- GaAl4Sb5 (I-4m2): PET-MAD-S 1.6 (machine-learned potential) compression modulus 51 GPa
- BaIr2In5 (Immm, orthorhombic): DFT-PBEsol compression modulus 68 GPa
- Sr3CaSc2Ag8Ge6 (Fmm2, orthorhombic): PET-MAD-S 1.6 (machine-learned potential) compression modulus 64 GPa
- Sc4SiGeO10 (I-4m2, tetragonal): rigid-ion Morse (force field) compression modulus 181 GPa
- YSc2Ti3Pt3 (Amm2, orthorhombic): SevenNet-l3i5 (machine-learned potential) compression modulus 111 GPa
- Mo5WSi2 (P-4m2, tetragonal): DFT (r2SCAN) compression modulus 270 GPa
- ZrO2 (Pbcn, orthorhombic): HISS compression modulus 171 GPa; vs expt.: ZrO2 (ZrO2 type, 7-coordinated, P21/c): bulk modulus = 210 GPa
- Ir4Pt2AlCo5 (I4/mmm, tetragonal): DFT (r2SCAN) (remark: doubtful) compression modulus 238 GPa